Simulation summary

r2SCAN gives a (011) slab of Cr2VBO6 (#14) a surface formation energy of 1.69 J/m2.
r2SCAN predicts that a (001) slab of Ru2AlAs (#4) (remark: may be polar) has a surface formation energy of 1.88 J/m2.
r2SCAN predicts that the (112) surface of CaLaInSnO6 (Pc) has a surface formation energy of 1.32 J/m2.
r2SCAN predicts that a (11-4) slab of Ga23Si2As12P11 (#8) has a surface formation energy of 0.81 J/m2.
r2SCAN gives a (101) slab of MgNiIr5CdB2 (#10) a surface formation energy of 2.03 J/m2.
r2SCAN gives a (10-14) slab of La2AlRhO6 (#148) a surface formation energy of 1.47 J/m2.
r2SCAN+rVV10 predicts that a (010) slab of Na7Mg8CdOF23 (#6) has a surface formation energy of 0.77 J/m2.
r2SCAN predicts that a (30-1) slab of Ni3Ga2GeSi3 (#8) (without spin polarization) has a surface formation energy of 1.24 J/m2.
r2SCAN gives a (110) slab of Ag3CuS3 (#11) a surface formation energy of 0.25 J/m2.
r2SCAN gives the (010) surface of SrMgSiO4 (Pnma) a surface formation energy of 1.07 J/m2.
r2SCAN predicts that a (112) slab of α-cristobalite GeO2 (#92) has a surface formation energy of 1.21 J/m2.
r2SCAN gives a (001) slab of Sc4Nb4F27 (#2) a surface formation energy of 0.51 J/m2.
r2SCAN+rVV10 gives a (100) slab of Ge5Nb12SiTe24 (#2) a surface formation energy of 0.17 J/m2.
r2SCAN predicts that a (01-12) slab of NaAgGa2O4 (#164) has a surface formation energy of 0.78 J/m2.
r2SCAN gives a (20-1) slab of Cs2Cu2ThS4 (#12) a surface formation energy of 0.29 J/m2.
r2SCAN predicts that a (320) slab of ZnBeTe2 (#33) has a surface formation energy of 0.32 J/m2.